DFT results

Within DFT (r2SCAN), Hf3Al4C6 (R-3m) is found to have a reflectance at 450 nm of 27 %, a reflectance at 550 nm of 25 %, a reflectance at 633 nm of 35 % and a reflectance at 650 nm of 37 %.
Within DFT (r2SCAN), SrLaAl4 (F-43m) is found to have a reflectance at 450 nm of 56 %, a reflectance at 550 nm of 63 %, a reflectance at 633 nm of 60 % and a reflectance at 650 nm of 62 %.
orthorhombic HfRh$_{2}$Si (Cmcm) was studied in DFT (r2SCAN), where its reflectance at 450 nm equals 49 %, its reflectance at 550 nm equals 51 %, its reflectance at 633 nm equals 54 % and its reflectance at 650 nm equals 53 %.
Within DFT (r2SCAN), Zr2TiAl3 (P63/mmc) is found to have a reflectance at 450 nm of 54 %, a reflectance at 550 nm of 51 %, a reflectance at 633 nm of 52 % and a reflectance at 650 nm of 54 %.